Calculated properties

crystal & system & theory & remark & impurity segregation energy at the most favourable site with respect to a substitutional lattice site in bulk CuAl₂ (negative = exothermic) [eV] \\
\hline
Ge on the Cu sublattice at the Σ5 (310)[001] symmetric tilt GB of θ-phase CuAl₂ & solute coverage of one atom per 0.91 nm² & RPBE & not checked against measurements & -0.04 \\